Calculated properties

When a C atom (bonded to 3 H and N; one of 10 alike) of intact adsorbed Ta(NMe2)5 on amorphous HfO₂ surface at a coverage of 6.7 OH per nm² (adsorbed at an areal density of 0.84/nm²) is calculated with r²SCAN+rVV10 (remark: one small patch, and a learned potential made the glass; a bond of the surface opens), the minimum C–H bond length is 1.09 Å, the d_max(C–H) is 1.10 Å, the internuclear distance of the carbon-nitrogen bond is 1.48 Å and the z coordinate relative to the highest non-hydrogen atom of the slab without adsorbate is 0.8 Å.